transition-state theory on r²SCAN+rVV10 gives the reaction Si2H6(g) + H* → SiH3* + SiH4(g) (exchange with a surface group; the molecule's Si atom gives one of its own H atoms to the leaving group, and takes the surface's) at a surface Si atom on Si(111):H (A = 1.15 nm² per surface cell) (remark: not checked against measurements; a higher saddle may lie on the way) a log₁₀ of the rate of crossing the barrier from the gas, per free site, in s⁻¹, at p = 1 Torr and T = 400 °C of -9.4, a log₁₀ of the rate of crossing the barrier from the gas, per free site, in s⁻¹, at p = 1 Torr and T = 600 °C of -6.6, a log₁₀ of the rate of crossing the barrier from the gas, per free site, in s⁻¹, at p = 1 Torr and T = 800 °C of -4.7 and a log₁₀ of the rate of crossing the barrier from the gas, per free site, in s⁻¹, at p = 1 Torr and T = 1000 °C of -3.5.